Q: What does r2SCAN+SOC give for cubic CsRbPtCl6 (space group F-43m)?
A: The alloy formation enthalpy from the Fm-3m parent compounds Cs2PtCl6 and Rb2PtCl6 is 3.294 meV/atom.